gaseous MoHF5⁻, doublet, anion of: pentafluorohydridomolybdenum
functional: ωB97X-D3(BJ)
internuclear separation R(Mo–H): 1.699 Å
shortest center-to-ligand Mo-F distance: 1.853 Å
largest Mo–F separation between centre and ligand: 1.936 Å
smallest angle subtended at molybdenum by two bonded fluorine atoms: 82 deg
max. bond angle F-Mo-F: 171 deg
minimum F-Mo-H angle: 76 deg

low-density non-crystalline InGaZnO4 (mass density 5.53 g/cm³), O atom (bonded to 2 In and 1 Ga; 3.62 Å from the defect) at interstitial H (charge +1; as a hydroxyl; nearest metals Zn at 2.4 Å, In at 2.6 Å, In at 2.7 Å, Ga at 2.9 Å and In at 3.4 Å)
functional: HSE06 on r²SCAN geometries
remark: such values missed their lab check; a learned potential made the glass; includes a lasting rearrangement of the glass
¹⁷O NMR quadrupolar coupling parameter C_Q: 5.32 MHz

gaseous CH3CH(CH3)CH2CH(CH3)CH3, N2 bath gas at 100 Pa, reactant at 10 Pa
functional: unimolecular rate theory on PBE0-D3(BJ)
remark: the same calculation in ωB97M-V missed its lab check on main-group rates
log10 of the upper-bound overall first-order rate of one-step unimolecular decomposition in s⁻¹ at 100 °C: -26.8
log10 of the upper-bound overall first-order rate of one-step unimolecular decomposition in s⁻¹ at 200 °C: -16.6
log10 of the upper-bound overall first-order rate of one-step unimolecular decomposition in s⁻¹ at 300 °C: -10.0
log10 of the upper-bound overall first-order rate of one-step unimolecular decomposition in s⁻¹ at 400 °C: -5.3
T(k_tot,upper = 0.01 s⁻¹) for one-step unimolecular decomposition: 495 °C

OSG (SiCOH) with one methyl group per three Si atoms (modeled as Si30C10O55H30), reaction Si-CH3 + HF → Si-F + CH4 of one molecule with one Si-CH3 bond, for one representative 1.83 Å Si–C bond, attacked Si coordinated by 3 O and 1 C, leaving C by 3 H and 1 Si, at 110°, 111° and 112° to the breaking bond
functional: PBE0-D3(BJ) on r²SCAN+rVV10 geometries
remark: not checked against measurements; the glass is a bond-switching model
energy of the pre-reaction complex relative to the gas-phase molecule and the bare glass: -0.41 eV